Calculated properties

| Compound | Space group | Functional | States at Fermi level with spin-orbit coupling [per eV per atom] |
|---|---|---|---|
| La7Ir5In6Ge3 | P-6 | DFT (r2SCAN) | 0.74 |